Simulation summary

According to MACE-MPA-0+D3(BJ) (machine-learned potential), half-Heusler BiNiLu (-1.5% biaxial strain in the (001) plane) has an energy relative to the unstrained cell of 6.258 meV/atom and a mean in-plane stress, positive in tension of -3.266 GPa. Measurements on unstrained SiC (cubic, F-43m) find a smallest direct gap of 6.0 eV (300 K). At the LDA level, 21R-silicon carbide (+0.5% biaxial strain in the (11-20) plane) shows a calculated smallest direct gap of 2.889 eV. According to r²SCAN, an atomically thin sheet of Sn$_3$GeS$_8$ (+3% uniaxial strain along a shortest lattice vector, other dimensions held) has a calculated smallest direct gap of 1.585 eV. At the GW (G0W0 from PBEsol) level, hexagonal AlB$_2$N$_3$ (space group P6$_3$mc, No. 186) shows a calculated band gap of 5.26 eV. At the SevenNet-0 (machine-learned potential) level, orthorhombic Ti$_3$HfO$_8$ (space group C222, No. 21) shows a volume of 12.4 Å³ per atom. At the PBE level, trigonal Sn$_3$Si (space group P3m1, No. 156) (-0.75% uniaxial strain along [0001]) shows a density of states within about 0.2 eV of the Fermi level of 0.087 states/eV per atom, an energy relative to the unstrained cell of 0.499 meV/atom and a uniaxial stress, positive in tension of -0.685 GPa. At the GFN1-xTB (tight binding) level, tetragonal NiCo$_3$Si$_8$ (space group I4/mmm, No. 139) (+1.5% biaxial strain in the (001) plane) shows a volume of 14.0 Å³ per atom. According to RPBE, trigonal HfSiC$_2$ (space group P3m1, No. 156) has a volume of 13.6 Å³ per atom. At the PBEsol level, NaSn3 (space group Pm-3m) (-2.4% uniaxial strain along [001]) shows a lowest optical phonon at the zone centre (negative if imaginary) of 45.66 cm⁻¹. At the PBE+U level, orthorhombic MnCuAgO$_3$ (space group Pnna, No. 52) shows a volume of 12.1 Å³ per atom. According to r²SCAN, β-tin(II) fluoride (space group P2$_1$2$_1$2$_1$, No. 19) has a hole mass (harmonic mean over directions) of 1.530 m_e. At the r2SCAN+rVV10 level, AgInSn (space group Cm) (remark: doubtful: it includes the strain energy of another functional's geometry) shows an energy of formation of 0.03 eV per atom. According to LDA, tetragonal PdTiGe (space group P4/nmm, No. 129) (remark: doubtful: it includes the strain energy of another functional's geometry) has an energy of formation of -0.48 eV per atom. According to AM05, cubic lutetium trifluoride (LuF$_3$) (space group Pm$\bar{3}$m, No. 221) has a calculated band gap of 6.75 eV. According to optB88-vdW, monoclinic Ni$_3$IrGeSi$_3$ (space group Pm, No. 6) has an energy of formation of -0.40 eV per atom. According to SevenNet-0 (machine-learned potential), trigonal InAg$_5$AsO$_6$ (space group P312, No. 149) (remark: without LO-TO splitting) has a top optical phonon of 541 cm⁻¹. At the LDA level, SnSi5 (space group P3m1) (on the lattice of GeSi5) shows a density of states within about 0.2 eV of the Fermi level of 0.117 states/eV per atom. According to PET-OMat-S (machine-learned potential), monoclinic CrLiSSe (space group Cm, No. 8) has an energy of formation of -0.92 eV per atom. According to PBEsol, Zn3SSe2 (space group P-3m1) has a volume of 17.5 Å³ per atom. At the r2SCAN+D3(BJ) level, orthorhombic selenium (Se) (space group Pmma, No. 51) shows a density of states within about 0.2 eV of the Fermi level of 0.431 states/eV per atom and a mean Fermi velocity of 10.64 10⁵ m/s. According to PET-OMat-S (machine-learned potential), La2NiLiSb4 (space group P-4m2) has a bulk modulus of 61 GPa. At the PBEsol level, yavapaiite-type BaGeP$_2$O$_8$ (-3% uniaxial strain along [100]) shows a longest distance from P to its first shell of neighbours of 1.564 Å and a mean transverse strain of 0.415 %. At the MS2 level, MnB4 (space group Pnnm) (no spin) shows a density of states within about 0.4 eV of the Fermi level of 0.310 states/eV per atom. According to HSE06, S1 Sc2 Se1 Te1 (space group R3m) has a calculated smallest direct gap of 2.262 eV. At the LDA level, trigonal Al$_2$BN$_3$ (space group P3m1, No. 156) shows a mean electron mass of 0.68 electron masses. According to PBE, orthorhombic Al$_2$Sn (space group Immm, No. 71) has a density of 4.596 g/cm³, a mean distance to the nearest neighbour of 2.915 Å, a lattice constant a of 3.075 Å, a lattice constant b of 3.963 Å, a lattice constant c of 10.24 Å and a mean distance from the Sn site to its 12 nearest neighbours of 3.147 Å. According to r²SCAN, orthorhombic Nb$_2$Ti$_3$C$_2$N$_3$ (space group Imm2, No. 44) has a lattice constant a of 3.071 Å, a lattice constant b of 4.341 Å, a lattice constant c of 15.42 Å, a density of 6.389 g/cm³, a mean distance to the nearest neighbour of 2.154 Å and a shortest distance from C to its first shell of neighbours of 2.124 Å. At the HSE06@PBE level, Li4AsH (space group I41/a) (-0.75% uniaxial strain along [001]) shows a calculated band gap of 1.56 eV. Experiment gives unstrained Mn3Ir (L12 (AuCu3 type), Pm-3m) a density of 11070 kg/m³. At the PBE level, Mn3Ir (space group P63/mmc) (+4.5% uniaxial strain along [1-100]) shows a lattice constant a of 5.326 Å, a lattice constant c of 4.002 Å, a density of 12.43 g/cm³, a mean distance to the nearest neighbour of 2.453 Å, a shortest distance from Mn to its first shell of neighbours of 2.407 Å and a longest distance from Mn to its first shell of neighbours of 2.883 Å. At the LDA level, hexagonal ReZrS$_2$Te$_2$ (space group P$\bar{6}$m2, No. 187) (at 1 GPa) shows a density of states within about 0.2 eV of the Fermi level of 0.955 states/eV per atom. At the PET-MAD-S 1.6 (machine-learned potential) level, hexagonal CoMn (space group P$\bar{6}$m2, No. 187) (-1.5% uniaxial strain along [0001]) shows a volume of 10.1 Å³ per atom. At the PBEsol level, monoclinic Mn$_2$LiNaO$_4$ (space group P2, No. 3) (-3% uniaxial strain along [001]) shows a hole mass (harmonic mean over directions) of 0.929 m_e, a largest spin moment on one atom of 2.978 μB, an energy relative to the unstrained cell of 5.418 meV/atom and a uniaxial stress, positive in tension of -5.953 GPa.